First-principles data

With HSE, we obtain for a Rh-on-Ga substitution (Rh_Ga) in 3C-GaP (spin magnetic moments of 1 and 0 μB in charge states +1 and 0, respectively) (remark: the spin is unsure; a lower electronic state was found; the carrier changes its orbital on the way; from an extrapolated curve; such barriers missed their lab check, and real ones can be far lower) a classical capture barrier from the configuration-coordinate curves (hole capture at charge 0) of 0.06 eV. With HSE, we obtain for a Ga-on-Si substitution next to H in an interstitial position (Ga_Si–H_i) in 4H-SiC (at the k site of Si, total magnetic moment 1 μ_B for q = -1 and 0 μ_B for q = -2) (remark: one charge is never the lowest (negative U); the pair isn't bound at some charges; such barriers missed their lab check, and real ones can be far lower) a classical capture barrier from the configuration-coordinate curves (electron capture at charge -1) of 0.17 eV, a Marcus capture barrier (electron capture at charge -1) of 0.21 eV and a Marcus capture barrier (hole capture at charge -2) of 0.28 eV. Calculations on a C-on-O substitution (C_O) in ZrHfO4 in No. 7 (O site, 2 Hf + 2 Zr neighbours at a mean 2.19 Å, net moment 1 μB at charge +3 and 0 μB at charge +2) with HISS (remark: it has rearranged away from the named sites; such barriers missed their lab check, and real ones can be far lower) yield a classical capture barrier from the configuration-coordinate curves (electron capture at charge +3) of 0.79 eV and a Marcus capture barrier (electron capture at charge +3) of 0.59 eV. With HSE, we obtain for a Mg-on-Zn substitution next to a Zn vacancy (Mg_Zn–V_Zn) in ZnGaInO4 in No. 10 (ordered cations, spin moment of 1 μB in the -1 charge state and 0 μB in the -2 charge state) (remark: one charge is never the lowest (negative U); the carrier changes its orbital on the way; from an extrapolated curve; such barriers missed their lab check, and real ones can be far lower) a classical capture barrier from the configuration-coordinate curves (hole capture at charge -2) of 0.01 eV.